ωB97M-V/SMD//B3LYP-D4 gives the aqueous cleavage of the Hf-O bond of Hf(OH)3-OHf(OH)3 (a cluster model of HfO2) by H2PO4⁻ (3 further explicit waters, etchant at 1 mol/L, a path on which the metal first binds the new group) (remark: this method missed its lab check; the change with temperature is unreliable; the metal has fewer neighbors than in many solids, so may react far more easily than its film; the metal may hold too few waters; ωB97M-V's barriers on metals are below measured ones; forms with a further bridge, which can be much lower, were left out) a Gibbs energy barrier at 80 °C (largest rise from the reactants or any minimum reached first) of 43.2 kJ/mol, a log10 of the Eyring rate per bond in s⁻¹ (80 °C, 1 mol/L of etchant) of 6.5, a Gibbs energy barrier at 160 °C (largest rise from the reactants or any minimum reached first) of 42.7 kJ/mol and a log10 of the Eyring rate per bond in s⁻¹ (160 °C, 1 mol/L of etchant) of 7.8.
ωB97M-V/SMD//B3LYP-D4 gives the aqueous cleavage of the Si-O bond of Si(C6H5)(OH)2-OSiH3 (a cluster model of a low-k film or a silane's monolayer) by F⁻ (3 further explicit waters, etchant at 1 mol/L, associative path) (remark: this method missed its lab check; the change with temperature is unreliable) a Gibbs energy barrier at 80 °C (largest rise from the reactants or any minimum reached first) of 70.3 kJ/mol and a log10 of the Eyring rate per bond in s⁻¹ (80 °C, 1 mol/L of etchant) of 2.5.
ωB97M-V/SMD//B3LYP-D4 gives the Zr(OH)3-NH2 + H3O⁺ acid hydrolysis reaction (aq, Zr–N cleavage, cluster model of oxidized Zr nitride surface) (hydrolysis reaction, 3 additional explicit waters, etchant concentration 1 mol/L) (remark: this method missed its lab check; the change with temperature is unreliable; the metal has fewer neighbors than in many solids, so may react far more easily than its film; the metal may hold too few waters; ωB97M-V's barriers on metals are below measured ones) a Gibbs energy barrier at 80 °C (largest rise from the reactants or any minimum reached first) of 49.7 kJ/mol, a log10 of the Eyring rate per bond in s⁻¹ (80 °C, 1 mol/L of etchant) of 5.5, a Gibbs energy barrier at 160 °C (largest rise from the reactants or any minimum reached first) of 50.8 kJ/mol and a log10 of the Eyring rate per bond in s⁻¹ (160 °C, 1 mol/L of etchant) of 6.8.
ωB97M-V/SMD//B3LYP-D4 gives the H2SO5-induced oxidation in water of the Si–Ge linkage in a SiH2(OH)–GeH3 cluster representing SiGe (stepwise oxidation by 1 molar preassociated etchant with 3 added explicit waters) (remark: this method missed its lab check; the change with temperature is unreliable; a lower path may exist; ωB97M-V's barriers for Ge and SiGe are far above those from measured etch rates) a Gibbs energy barrier at 80 °C (largest rise from the reactants or any minimum reached first) of 101.3 kJ/mol, a log10 of the Eyring rate per bond in s⁻¹ (80 °C, 1 mol/L of preassociated etchant) of -2.1, a Gibbs energy barrier at 130 °C (largest rise from the reactants or any minimum reached first) of 110.6 kJ/mol and a log10 of the Eyring rate per bond in s⁻¹ (130 °C, 1 mol/L of preassociated etchant) of -1.4.
ωB97M-V/SMD//B3LYP-D4 predicts that hydrolytic cleavage of the silicon–oxygen bond of the SiO2 model compound Si(OSiH3)(OH)2-OH by H3O⁺ in aqueous acid (associative pathway, 3 additional explicit waters, etchant concentration 1 mol/L) (remark: this method missed its lab check; the change with temperature is unreliable; probably too high, as the hydronium must stay beside the bond) has a Gibbs energy barrier at 80 °C (largest rise from the reactants or any minimum reached first) of 82.9 kJ/mol, a log10 of the Eyring rate per bond in s⁻¹ (80 °C, 1 mol/L of etchant) of 0.6, a Gibbs energy barrier at 160 °C (largest rise from the reactants or any minimum reached first) of 99.6 kJ/mol and a log10 of the Eyring rate per bond in s⁻¹ (160 °C, 1 mol/L of etchant) of 0.9.
ωB97M-V/SMD//B3LYP-D4 gives the cleavage of the Si–N bond in the silicon nitride model cluster Si(NHSiH3)2(NH2)-NH2 by aqueous OH⁻ in the presence of N(CH3)4⁺ (3 additional explicit water molecules, 1 M preassociated etchant, associative pathway) (remark: this method missed its lab check; the change with temperature is unreliable; ωB97M-V's Si-N barriers are far below those from measured etch rates) a Gibbs energy barrier at 80 °C (largest rise from the reactants or any minimum reached first) of 61.4 kJ/mol and a log10 of the Eyring rate per bond in s⁻¹ (80 °C, 1 mol/L of preassociated etchant) of 3.8.
ωB97M-V/SMD//B3LYP-D4 gives the reaction of Si(OH)F2-OH with HF and H3PO4 in water that cleaves its Si-O bond (3 additional explicit water molecules, 1 M preassociated etchant, associative pathway) (remark: this method missed its lab check; the change with temperature is unreliable) a Gibbs energy barrier at 80 °C (largest rise from the reactants or any minimum reached first) of 43.7 kJ/mol, a log10 of the Eyring rate per bond in s⁻¹ (80 °C, 1 mol/L of preassociated etchant) of 6.4, a Gibbs energy barrier at 160 °C (largest rise from the reactants or any minimum reached first) of 59.9 kJ/mol and a log10 of the Eyring rate per bond in s⁻¹ (160 °C, 1 mol/L of preassociated etchant) of 5.7.
ωB97M-V/SMD//B3LYP-D4 gives the aqueous-phase reaction of HF2⁻ with GeH2(GeH3)-GeH3 (Ge cluster model) that breaks the Ge-Ge bond (adduct-free direct pathway, 1 M etchant, 6 added explicit waters) (remark: this method missed its lab check; the change with temperature is unreliable; rough, as its top isn't a saddle; ωB97M-V's barriers for Ge and SiGe are far above those from measured etch rates) a Gibbs energy barrier at 80 °C (largest rise from the reactants or any minimum reached first) of 162.8 kJ/mol and a log10 of the Eyring rate per bond in s⁻¹ (80 °C, 1 mol/L of etchant) of -11.2.
ωB97M-V/SMD//B3LYP-D4 gives the aqueous cleavage of the Si-N bond of Si(OH)3-NHSi(CH3)3 (a cluster model of SiCN) by water (helped by H3PO4) (3 further explicit waters, etchant at 1 mol/L, associative path) (remark: this method missed its lab check; the change with temperature is unreliable; ωB97M-V's Si-N barriers are far below those from measured etch rates) a Gibbs energy barrier at 80 °C (largest rise from the reactants or any minimum reached first) of 41.4 kJ/mol, a log10 of the Eyring rate per bond in s⁻¹ (80 °C, 1 mol/L of etchant) of 6.7, a Gibbs energy barrier at 160 °C (largest rise from the reactants or any minimum reached first) of 59.2 kJ/mol and a log10 of the Eyring rate per bond in s⁻¹ (160 °C, 1 mol/L of etchant) of 5.8.
ωB97M-V/SMD//B3LYP-D4 predicts that the aqueous cleavage of the Sc-N bond of ScF2(H2O)-NHSc(OH)2(H2O) (a cluster model of ScN) by acid hydrolysis with H3O⁺ (3 further explicit waters, etchant at 1 mol/L, hydrolysis) (remark: this method missed its lab check; the change with temperature is unreliable; the metal has fewer neighbors than in many solids, so may react far more easily than its film; the metal may hold too few waters; ωB97M-V's barriers on metals are below measured ones; forms with a further bridge, which can be much lower, were left out) has a Gibbs energy barrier at 80 °C (largest rise from the reactants or any minimum reached first) of 62.4 kJ/mol, a log10 of the Eyring rate per bond in s⁻¹ (80 °C, 1 mol/L of etchant) of 3.6, a Gibbs energy barrier at 160 °C (largest rise from the reactants or any minimum reached first) of 65.4 kJ/mol and a log10 of the Eyring rate per bond in s⁻¹ (160 °C, 1 mol/L of etchant) of 5.1.
ωB97M-V/SMD//B3LYP-D4 predicts that the aqueous cleavage of the Ga-O bond of GaCl2(H2O)-OGa(OH)2(H2O) (a cluster model of Ga2O3) by H2O2 (keeping its O-O bond) (3 further explicit waters, etchant at 1 mol/L, a path on which the metal first binds the new group) (remark: this method missed its lab check; the change with temperature is unreliable; the metal has fewer neighbors than in many solids, so may react far more easily than its film; the metal may hold too few waters; ωB97M-V's barriers on metals are below measured ones; forms with a further bridge, which can be much lower, were left out) has a Gibbs energy barrier at 80 °C (largest rise from the reactants or any minimum reached first) of 42.0 kJ/mol and a log10 of the Eyring rate per bond in s⁻¹ (80 °C, 1 mol/L of etchant) of 6.7.
ωB97M-V/SMD//B3LYP-D4 gives the Si–C cleavage reaction Si(OH)F2–CH3 + H2O in aqueous solution (ethylenediamine-assisted, cluster model of low-k OSG) (associative pathway, 3 additional explicit waters, etchant concentration 1 mol/L) (remark: this method missed its lab check; the change with temperature is unreliable) a Gibbs energy barrier at 80 °C (largest rise from the reactants or any minimum reached first) of 151.2 kJ/mol and a log10 of the Eyring rate per bond in s⁻¹ (80 °C, 1 mol/L of etchant) of -9.5.
ωB97M-V/SMD//B3LYP-D4 predicts that the aqueous cleavage of the Si-O bond of Si(OH)3-OB(OH)2 (a cluster model of borosilicate glass) by OH⁻ with N(CH3)4⁺ (3 further explicit waters, etchant at 1 mol/L, its parts already together, associative path) (remark: this method missed its lab check; the change with temperature is unreliable) has a Gibbs energy barrier at 80 °C (largest rise from the reactants or any minimum reached first) of 57.3 kJ/mol and a log10 of the Eyring rate per bond in s⁻¹ (80 °C, 1 mol/L of preassociated etchant) of 4.4.
ωB97M-V/SMD//B3LYP-D4 gives the aqueous oxidation of the Ge-Si bond of GeH(OH)2-SiH3 (a cluster model of SiGe) by H2O2 with NH3 (3 further explicit waters, etchant at 1 mol/L, its parts already together, multistep oxidation) (remark: this method missed its lab check; the change with temperature is unreliable; ωB97M-V's barriers for Ge and SiGe are far above those from measured etch rates) a Gibbs energy barrier at 80 °C (largest rise from the reactants or any minimum reached first) of 64.2 kJ/mol and a log10 of the Eyring rate per bond in s⁻¹ (80 °C, 1 mol/L of preassociated etchant) of 3.4.
ωB97M-V/SMD//B3LYP-D4 gives the aqueous cleavage of the Ti-N bond of Ti(NH2)3-NHTi(NH2)3 (a cluster model of a nitrogen-rich nitride of Ti) by HO2⁻ (keeping its O-O bond) (3 further explicit waters, etchant at 1 mol/L, a path on which the metal first binds the new group) (remark: this method missed its lab check; the change with temperature is unreliable; the metal has fewer neighbors than in many solids, so may react far more easily than its film; the metal may hold too few waters; ωB97M-V's barriers on metals are below measured ones; forms with a further bridge, which can be much lower, were left out) a Gibbs energy barrier at 80 °C (largest rise from the reactants or any minimum reached first) of 46.2 kJ/mol and a log10 of the Eyring rate per bond in s⁻¹ (80 °C, 1 mol/L of etchant) of 6.0.
ωB97M-V/SMD//B3LYP-D4 gives the aqueous oxidation of the Cd-Te bond of Cd(OH)(H2O)2-TeH (a cluster model of CdTe) by Br2 (3 further explicit waters, etchant at 1 mol/L, multistep oxidation) (remark: this method missed its lab check; the change with temperature is unreliable; rough, as its top isn't a saddle; the metal has fewer neighbors than in many solids, so may react far more easily than its film; the metal may hold too few waters; ωB97M-V's barriers on metals are below measured ones) a Gibbs energy barrier at 80 °C (largest rise from the reactants or any minimum reached first) of 25.1 kJ/mol and a log10 of the Eyring rate per bond in s⁻¹ (80 °C, 1 mol/L of etchant) of 9.1.
ωB97M-V/SMD//B3LYP-D4 predicts that the oxidation of the Si–Si bond in the silicon cluster model SiH(SiH3)2-SiH3 by HO2⁻ in aqueous solution (1 explicit waters beyond the reactants, c(etchant) = 1 mol/L, multistep oxidation) (remark: this method missed its lab check; the change with temperature is unreliable; with so few waters the barrier may be far off) has a Gibbs energy barrier at 80 °C (largest rise from the reactants or any minimum reached first) of 38.5 kJ/mol and a log10 of the Eyring rate per bond in s⁻¹ (80 °C, 1 mol/L of etchant) of 7.2.
ωB97M-V/SMD//B3LYP-D4 gives the Si-Si oxidation step for Si in HF/H2O2/H2O solution (cluster model: SiHF2-SiH3) (stepwise oxidation by 1 molar preassociated etchant with 3 added explicit waters) (remark: this method missed its lab check; the change with temperature is unreliable) a Gibbs energy barrier at 80 °C (largest rise from the reactants or any minimum reached first) of 67.6 kJ/mol and a log10 of the Eyring rate per bond in s⁻¹ (80 °C, 1 mol/L of preassociated etchant) of 2.9.
ωB97M-V/SMD//B3LYP-D4 predicts that the aqueous cleavage of the Sn-O bond of Sn(OH)3-OSn(OH)3 (a cluster model of SnO2) by water (6 further explicit waters, in pure water, hydrolysis) (remark: this method missed its lab check; the change with temperature is unreliable; a structure keeps a stray imaginary mode; the metal has fewer neighbors than in many solids, so may react far more easily than its film; the metal may hold too few waters; ωB97M-V's barriers on metals are below measured ones; forms with a further bridge, which can be much lower, were left out) has a Gibbs energy barrier at 80 °C (largest rise from the reactants or any minimum reached first) of 58.1 kJ/mol, a log10 of the Eyring rate per bond in s⁻¹ (80 °C, in pure water) of 4.3, a Gibbs energy barrier at 160 °C (largest rise from the reactants or any minimum reached first) of 60.1 kJ/mol and a log10 of the Eyring rate per bond in s⁻¹ (160 °C, in pure water) of 5.7.
ωB97M-V/SMD//B3LYP-D4 predicts that H2PO4⁻-induced Si–O scission of Si(NH2)3-OSiH3 (SiON cluster model) in water (associative pathway, 3 additional explicit waters, etchant concentration 1 mol/L) (remark: this method missed its lab check; the change with temperature is unreliable; probably overstates the barrier, as another protonated group would leave first) has a Gibbs energy barrier at 80 °C (largest rise from the reactants or any minimum reached first) of 97.8 kJ/mol, a log10 of the Eyring rate per bond in s⁻¹ (80 °C, 1 mol/L of etchant) of -1.6, a Gibbs energy barrier at 160 °C (largest rise from the reactants or any minimum reached first) of 97.0 kJ/mol and a log10 of the Eyring rate per bond in s⁻¹ (160 °C, 1 mol/L of etchant) of 1.3.
ωB97M-V/SMD//B3LYP-D4 predicts that the aqueous cleavage of the Si-H bond of Si(SiH3)F2-H (a cluster model of silicon) by F⁻ with NH4⁺ (3 further explicit waters, etchant at 1 mol/L, its parts already together, associative path) (remark: this method missed its lab check; the change with temperature is unreliable) has a Gibbs energy barrier at 80 °C (largest rise from the reactants or any minimum reached first, even off the path) of 92.1 kJ/mol and a log10 of the Eyring rate per bond in s⁻¹ (80 °C, 1 mol/L of preassociated etchant) of -0.8.
ωB97M-V/SMD//B3LYP-D4 predicts that the aqueous oxidation of the Si-Si bond of SiH(OSiH3)(SiH3)-SiH3 (a cluster model of silicon's native oxide) by ClO⁻ (concerted oxidation with 3 additional explicit waters, etchant concentration 1 mol L⁻¹) (remark: this method missed its lab check; the change with temperature is unreliable; only the oxidant's O transfer was searched, and its Cl transfer may be much faster) has a Gibbs energy barrier at 80 °C (largest rise from the reactants or any minimum reached first) of 54.2 kJ/mol and a log10 of the Eyring rate per bond in s⁻¹ (80 °C, 1 mol/L of etchant) of 4.8.
ωB97M-V/SMD//B3LYP-D4 predicts that the aqueous cleavage of the Si-O bond of Si(OSiH3)(OH)2-OH (a cluster model of SiO2) by H2PO4⁻ (3 further explicit waters, etchant at 1 mol/L, associative path) (remark: this method missed its lab check; the change with temperature is unreliable) has a Gibbs energy barrier at 80 °C (largest rise from the reactants or any minimum reached first) of 58.5 kJ/mol, a log10 of the Eyring rate per bond in s⁻¹ (80 °C, 1 mol/L of etchant) of 4.2, a Gibbs energy barrier at 160 °C (largest rise from the reactants or any minimum reached first) of 75.2 kJ/mol and a log10 of the Eyring rate per bond in s⁻¹ (160 °C, 1 mol/L of etchant) of 3.9.
ωB97M-V/SMD//B3LYP-D4 predicts that Si(OSiH3)2(CH3)–OSiH3 + HF·H3O⁺ (aqueous Si–O cleavage, low-k OSG cluster model) (3 additional explicit water molecules, 1 M preassociated etchant, associative pathway) (remark: this method missed its lab check; the change with temperature is unreliable) has a Gibbs energy barrier at 80 °C (largest rise from the reactants or any minimum reached first) of 97.5 kJ/mol and a log10 of the Eyring rate per bond in s⁻¹ (80 °C, 1 mol/L of preassociated etchant) of -1.5.